Simulation summary

fcc Ir(110) with a thin IrO2 capping layer generated by melt-quench, layer atom density 43 per nm², sample mean (N = 2), simulation cell area 125 Å² by PBEsol with spin–orbit coupling + Boltzmann transport (remark: the same calculation in r2SCAN missed its lab check; a learned potential made the layer) → non-specularity 1 − p of electron scattering (0 if specular) 0.815, resistivity increase due to surface scattering times film thickness, per surface, for thick films, averaged over the direction of current flow 5.99 μΩ cm nm, surface-scattering contribution to the resistivity–thickness product per surface, thick-film limit, current along [1-10] 4.97 μΩ cm nm, surface-scattering contribution to the resistivity–thickness product per surface, thick-film limit, current along [001] 7.01 μΩ cm nm
gas-phase reaction CH3CH(CH3)NCCH2 → CH3CHCH2 + CH2CNH by rev-vdW-DF2//ωB97M-V (remark: the same calculation in ωB97M-V missed its lab check on main-group barriers) → enthalpy barrier at 298 K for one step 222.0 kJ/mol
amorphous In-Ga-Zn-O (In:Ga:Zn = 1:1:2), Ga atom (bonded to 4 O; 2.71 Å from the defect) at interstitial H (charge -1; as a hydroxyl; nearest metals Zn at 2.4 Å, Ga at 2.6 Å, Ga at 2.7 Å, Zn at 3.0 Å and Ga at 3.0 Å) by r2SCAN (remark: not checked against measurements; a learned potential made the glass; metals trap two of the electrons, and in HSE06 such forms are almost never as stable as charge +1; without the cell's charged background, about 0.2 eV higher per unit of positive charge; with the core hole its sign may differ) → ΔEB(Ga 1s, initial state) with respect to the pristine-film Ga average -0.27 eV, Ga 1s binding energy shift in the initial-state approximation, relative to the same atom without the defect 0.09 eV
Al2O3/cation-terminated In0.5Ga0.5As(001), Ga atom (bonded to 1 O at 1.80 Å and 2 As at 2.42 to 2.50 Å; 0.0 Å from the defect's centre; 0.9 Å into the In0.5Ga0.5As from the interface) at a Ga dangling bond (backed by two As and one O) (charge +1; 0.9 Å into the In0.5Ga0.5As from the interface) in a stack by PBEsol ΔSCF on HSE06 geometries (remark: atoms' shifts narrowly missed their lab check; one small model of the interface; the alloy is an ordered stand-in) → Ga 2p core-level shift relative to the mean binding energy inside defect-free In0.5Ga0.5As 0.61 eV, Ga 2p binding energy shift due to initial-state effects, relative to the line averaged over the In0.5Ga0.5As interior before the defect is introduced 0.25 eV, ΔEB(Ga 2p), final-state component, referred to the average line inside the In0.5Ga0.5As in the defect-free structure 0.36 eV
aqueous cleavage of the Si-Si bond of SiH(OSiH3)(SiH3)-SiH3 (a cluster model of silicon's native oxide) by F⁻, with 3 extra explicit water molecules and 1 M etchant, via an associative route by ωB97M-V/SMD//B3LYP-D4 (remark: this method missed its lab check; no saddle was found, so a constrained structure stands in for it) → activation free energy from the separated reactants to the first transition state (Si–F bond formation) at 25 °C 46.5 kJ/mol, relative Gibbs energy of TS2 (Si-Si cleavage, 25 °C, separated reactants = 0) 59.4 kJ/mol, G(TS3, Si-O forming) − G(separated reactants) at 25 °C 62.1 kJ/mol
silanol-terminated SiO2(101) in the α-cristobalite structure, αOH = 4.9 OH/nm² (single silanols only), reaction O-Sn(NMe2)3* + H2O → O-Sn(NMe2)2(OH)* + HNMe2 (co-reactant's ligand exchange; following O-H* + Sn(NMe2)4 → O-Sn(NMe2)3* + HNMe2; the grafted Sn is bonded to one O of the surface), 1.63 nm² simulation cell by transition-state theory on ωB97M-V//r2SCAN+rVV10 (remark: r2SCAN+rVV10 missed its lab check on barriers; a barrierless path may exist; a lower path may exist; the products lie above the transition state) → log10 of the gas-surface reaction rate in s⁻¹ per free site at a reactant gas pressure of 1 Torr and 200 °C 5.1, log10 of the gas-surface reaction rate in s⁻¹ per free site at a reactant gas pressure of 1 Torr and 300 °C 4.4, log10 of the gas-surface reaction rate in s⁻¹ per free site at a reactant gas pressure of 1 Torr and 400 °C 4.0, log k (base 10, s⁻¹) referenced to the adsorbed state, T = 100 °C 8.0, log k (base 10, s⁻¹) referenced to the adsorbed state, T = 200 °C 8.8, log k (base 10, s⁻¹) referenced to the adsorbed state, T = 300 °C 9.3
interstitial O in amorphous Ga-Zn oxide (Ga:Zn = 2:1), charge 0, as a peroxide ion, with O bonded to Ga at 1.94 Å, Ga at 1.96 Å, and O bonded to Ga at 1.89 Å, Zn at 2.33 Å by r2SCAN (remark: a learned potential made the glass; the holes would rather be in the valence band) → d(O–O) 1.480 Å, wavenumber of the highest harmonic normal mode of the defect in a frozen host 883 cm^-1, mean q_Bader of that O -0.70 e
gaseous ZrCp(NH2), name: amido(cyclopentadienyl)zirconium by PBE0-D3(BJ)//ωB97X-D3(BJ) (remark: not checked against measurements; a ground state's spin is unsure) → EA (adiabatic) 0.28 eV, VDE (anion) 0.30 eV
L12 Al3Sc(111) / 4 atomic planes of bcc W(110) / L12 Al3Sc(111) junction, bottom layer first, surface-cell ratio 3:12:3, strain ≤ 2.6%, close-packed directions parallel, both leads aligned by RPBE (remark: the same calculation in r2SCAN missed its lab check; an idealized interface) → interfacial work of adhesion between W and the overlying Al3Sc 3.44 J/m^2
C2H2 adsorbed on Si-terminated IrSi(011) (axes b < a < c) by optB88-vdW//rev-vdW-DF2 (remark: the same calculation in rev-vdW-DF2 missed its lab check) → ΔE_ads (negative for stable adsorption) -2.11 eV, reaction energy of formation from gaseous CH4 and gaseous H2 2.32 eV
β-Si3N4(0001) covered with NH2 (6.0 nm⁻²) and NH (6.0 nm⁻²), band of the Si-N stretch of NH2 bonded to Si (mixed with the motion of the slab's own bonds; one mode per cell) at the reacting site after the step N-H* + HfCp(NMe2)3 → N-Hf(C5H5)(NMe2)2* + HNMe2, slab model with a cell area of 1.5 nm² by PBEsol (remark: such values missed their lab check in r2SCAN+rVV10; the product may have lower forms) → vibrational frequency in the harmonic approximation 842 cm^-1
the reaction MoCp(CO)2* → MoCp(CO)* + CO* on Mo(321) by RPBE//rev-vdW-DF2 (remark: this method puts whole depositions too far uphill) → reaction energy for separately adsorbed reactants and products -0.47 eV